Simulation summary

formula	symmetry	system	method	remark	result
Zr3Ag	Pm-3n	Pd substituting for Ag, 25% Pd	HSE12s	-	electronic density of states near the Fermi level (within about 0.4 eV) 0.904 states/eV per atom
BaCaMn2O5	P4/mmm	Bi substituting for Ca, 1 in 4	PBEsol	not the ground state	electronic density of states near the Fermi level (within about 0.4 eV) 0.290 states/eV per atom; spin polarization near the Fermi level 22.84 %; net spin magnetic moment per cell 32.08 μB; largest on-site spin moment 3.278 μB